We ran r2SCAN+rVV10 on C$_{26}$H$_{32}$N$_2$NiO$_2$S$_4$ [P-1, #2] and found that its B$_0$ is 12 GPa. We ran r²SCAN on NiZr$_4$Si [I422, #97] and found that its ε$_2$^inter(3 eV) is 12 and its ε$_2$^inter(5 eV) is 8.6. When Rb2PbCeSe4 [P2/m] is calculated with r2SCAN+rVV10, the average Bader volume of Rb is 29.0 Å^3, the average Bader volume of Pb is 26.1 Å^3, the average Bader volume of Ce is 20.1 Å^3 and the average Bader volume of Se is 38.5 Å^3. When AuMg$_2$SrSi [I4mm, #107] is calculated with r²SCAN, the 5d orbital population per Au atom (occupied states) is 9.8, the mean energy of the filled gold 5d states measured from the Fermi level is -4.95 eV, the 3p orbital population per Si atom (occupied states) is 4.2 and the mean energy of the filled silicon 3p states measured from the Fermi level is -1.98 eV. When VMo3P2 [Immm] is calculated with r²SCAN, the DOS at the Fermi level is 0.49 per eV per atom. When KPbVO5 [C2/c] is calculated with r²SCAN, the E$_f$ is -1.94 eV atom⁻¹. When HgKBrF$_2$ [P2$_1$/m, #11] is calculated with r2SCAN+rVV10, the distance between the nearest mercury and fluorine atoms is 2.16 angstrom, the distance between the nearest mercury and bromine atoms is 2.51 angstrom and the distance between the nearest potassium and fluorine atoms is 2.52 angstrom. We ran r²SCAN on NaCO₂Cl [C2/m] and found that its ⟨q$_{Bader}$⟩(Na) is 0.89 e, its ⟨q$_{Bader}$⟩(C) is 2.40 e, its ⟨q$_{Bader}$⟩(O) is -1.22 e and its ⟨q$_{Bader}$⟩(Cl) is -0.86 e.